First-principles data

Formula	Symmetry	Method	Remark	Net magnetic moment [μB/atom]
Na$_2$Ni(C$_3$H$_2$O$_3$N$_3$)$_4$·6H$_2$O	P-1, No. 2	r²SCAN+rVV10	-	0.00
AuErSrSe$_3$	Cmcm, No. 63	r²SCAN+rVV10	4f moments left out	0.00